Simulation summary

TmCo₂B₂C (I4/mmm) / PET-OMat-S (machine-learned potential) / formation energy -0.48 eV per atom
NbNi₂Al(110) slab (P4/mmm), 5.9 Å thick layer / HSE06 (remark: doubtful: it includes the strain energy of another functional's geometry) / surface energy 2.12 J/m²
PdBiS (P213) / HSE06 / density of states within about 0.4 eV of the Fermi level 0.320 states/eV per atom
PtPd₂Ag₃ (P3̄m1), neutral Ag antisite on the Pt site (Ag_{Pt}), relative to the pure elements, supercell of 36 atoms / r2SCAN / formation energy -0.23 eV
ReTe2 (P-1), sheet, 1 layer / MVS / electron affinity 3.88 eV
Hf₃Si₂ (P4/mbm) / LDA / density of states within about 0.4 eV of the Fermi level 0.674 states/eV per atom
HfPt₄S₄Se₆ (Cm), free-standing 2D crystal, 1-layer slab / r²SCAN+D3(BJ) / mean electron effective mass 0.55 electron masses
PdSnS (P2₁3), neutral missing Sn atom (v_{Sn}), relative to the pure elements, supercell of 24 atoms / MACE-MPA-0+D3(BJ) (machine-learned potential) / formation energy 2.68 eV